DFT results

* SiCl(CH3)3 + BH3 → SiHCl(CH3)2 + BH2CH3 (gas-phase ligand exchange): ωB97X-D3(BJ) r(Si–C) of the reacting bond in the first reactant 1.86 angstrom, Mayer bond order of the first reactant's reacting silicon–carbon bond 1.15, Si Hirshfeld charge (first reactant) 0.39 e, internuclear distance of the reacting B–H bond in the second reactant 1.20 angstrom, Mayer bond index for the B-H bond that reacts in the second reactant 0.98, Hirshfeld charge on B in the second reactant 0.18 e
* transition state of the gas-phase reaction RuCp2 + SiF(OSiH3)3 → RuCpF + Si(OSiH3)3(cyclo[CHCHCHCHCH]), singlet path, step 1 of 2; second reactant: a molecular model of a fluoride; surface modeled: silica: ωB97X-D3(BJ) Si-C internuclear distance for the bond formed in going from reactants to products 2.02 angstrom, Mayer bond order of the Si–C bond formed in the reaction 0.75
* gas-phase reaction Si(CH3)3(OCH3) + Si(CH3)(OSiH3)3 → Si(CH3)4 + Si(OCH3)(OSiH3)3, second reactant: a molecular model of a methyl; surface modeled: a low-k organosilicate: ωB97X-D3(BJ) length of the newly formed Si–C bond in the first product 1.88 angstrom, Si–C Mayer bond order in the first product (new bond) 1.12, charge on Si in the first product from Hirshfeld population analysis 0.39 e, newly formed Si–O bond distance in product 2 1.62 angstrom, Mayer bond order of the new Si-O bond in the second product 1.24, Hirshfeld partial charge on Si at the reaction center of the second product 0.60 e
* second transition state in the aqueous oxidation of the Si-C bond of Si(OH)3-CH3 (a cluster model of a low-k organosilicate) by H2O2, 3 further explicit waters, etchant at 1 mol/L, multistep oxidation; at this point: C-O forms, Si-C breaks and O-O breaks: B3LYP-D4/C-PCM length of the Si–C bond to the leaving group 1.990 angstrom, imaginary frequency magnitude 551 cm-1
* first transition state in the aqueous cleavage of the Si-C bond of SiF3-CH2SiH3 (a cluster model of SiC or SiCO) by HF2⁻, 3 further explicit waters, etchant at 1 mol/L, associative path; at this point: Si-F forms: B3LYP-D4/C-PCM length of the Si–C bond to the leaving group 1.826 angstrom, imaginary frequency magnitude 45 cm-1, Si···F distance for the bond being formed 2.428 angstrom, attack angle relative to the bond to the leaving group 83 degrees
* gaseous SiMe3(OH), name: hydroxytrimethylsilane: ωB97X-D3(BJ) silicon–carbon distance (centre to ligand) 1.870 angstrom, distance between the silicon and oxygen atoms 1.665 angstrom, smallest C–Si–C bond angle 109 degrees, largest angle subtended at Si by two C atoms 111 degrees, smallest ∠(C–Si–O) 105 degrees, widest C–Si–O angle 110 degrees
* gaseous Si(nBu)(NMe2)3: PBE0-D3(BJ) distance from the central Si to the ligand C atom 1.875 angstrom, distance from the central Si to the ligand N atom 1.728 angstrom, IAO atomic charge at the Si center 1.41 e, Q_Bader of the central Si 3.07 e
* gaseous SiEt2, name: diethylsilicon: ωB97X-D3(BJ) silicon–carbon distance (centre to ligand) 1.896 angstrom, C–Si–C angle 98 degrees
* second transition state in the aqueous cleavage of the Si-C bond of Si(OSiH3)(OH)2-CH3 (a cluster model of a low-k organosilicate) by HF2⁻, 3 further explicit waters, etchant at 1 mol/L, associative path; at this point: Si-C breaks and H transfer: B3LYP-D4/C-PCM length of the Si–C bond to the leaving group 2.071 angstrom, imaginary frequency magnitude 1033 cm-1
* second transition state in the aqueous cleavage of the Si-C bond of Si(OH)3-CH2SiH3 (a cluster model of SiC or SiCO) by water, 3 further explicit waters, in pure water, associative path; at this point: Si-C breaks and 2 H transfers: B3LYP-D4/C-PCM length of the Si–C bond to the leaving group 2.786 angstrom, imaginary frequency magnitude 276 cm-1
* gaseous SiMe(NEt2)⁺, doublet, cation of: (diethylamido)(methyl)silicon: ωB97X-D3(BJ) silicon–carbon distance (centre to ligand) 1.855 angstrom, distance between the silicon and nitrogen atoms 1.649 angstrom, θ(C–Si–N) 119 degrees
* the third transition state in the aqueous cleavage of the Si-C bond of Si(NH2)3-CH2SiH3 (a cluster model of SiCN) by HF2⁻, 3 further explicit waters, etchant at 1 mol/L, associative path; at this point: Si-C breaks and H transfer: B3LYP-D4/C-PCM length of the Si–C bond to the leaving group 2.961 angstrom, imaginary frequency magnitude 240 cm-1